crystal  system  method  remark  result
Fm-3m BaS(100) on Pm-3m K3OI(100)  -  r2SCAN+rVV10  -  work of separation (WoS) 0.68 J m-2; shortest distance across the interface 2.58 Å; interfacial dipole shift 1.78 eV
cubic MnS(100) covered by tetragonal CuGaS2(110)  -  r2SCAN+rVV10  -  work of separation (WoS) 0.68 J m-2; shortest distance across the interface 2.38 Å; interfacial dipole shift 1.12 eV
SiO2(100) [P41212] covered by cubic BeS(110)  -  r2SCAN+rVV10  -  shortest distance across the interface 1.49 Å
crystalline CuW gate on a-ZrO2, with 4.5 interfacial O atoms per nm²  -  r2SCAN with HSE06 band edges  a learned potential made the glass; doubtful  barrier height ΦBp 3.465 eV
film of ScIr2 on diamond(100)  -  r²SCAN  -  interfacial energy σ 3.66 J m-2
Ni impurity at the Pt site of the PtSi(110)/Si(111) heterointerface  1.3×10¹⁴ per cm²  r²SCAN  an idealized interface; this method failed its lab check  E_rel of an interstitial in bulk Si vs. the main interface site 1.59 eV; energy of an interstitial at the interface relative to the main interface site 0.04 eV; E(Pt site, 2nd PtSi atomic layer) − E(main interface site) 0.00 eV; site energy for Pt-site substitution in the third atomic plane of PtSi (referenced to the main interfacial site) 0.19 eV; dopant energy on the Pt sublattice deep inside PtSi, relative to the primary interface site -0.15 eV
film of TiNi2Ga on BP(110)  -  r²SCAN  -  interfacial energy σ 1.33 J m-2
ZnTe/MgSTe (Te fraction 0.5625) heterojunction, coherently strained to (001)-oriented GaSb  -  HSE06+SOC  -  conduction band lineup (MgS0.4375Te0.5625 measured from ZnTe) -0.014 eV; valence band lineup (ZnTe measured from MgS0.4375Te0.5625) 0.949 eV; calculated band gap of ZnTe 1.959 eV; calculated band gap of MgS0.4375Te0.5625 2.893 eV
Pt(111) on SiO2(101) (α-cristobalite structure)  -  r2SCAN+rVV10  -  metal–substrate distance 2.45 Å
Pt(111) on GeO2(110) (rutile structure)  -  r2SCAN+rVV10  this method failed a lab check: a work of adhesion's change between two substrates  interfacial cleavage energy 0.83 J m-2; W_adh (upper limit 2 × metal surface energy) 0.83 J m-2; contact angle (CA) 127 deg
CuAu(101) on SiC(110) (zinc blende structure)  -  r2SCAN+rVV10 with HSE06 band edges  -  barrier height ΦBn 0.68 eV
film of Gd3Si5 on AlGaN2(000-1)  -  r2SCAN with HSE06 band edges  this method failed its lab check; 4f levels left out  barrier height ΦBn 1.26 eV; barrier height ΦBp 2.93 eV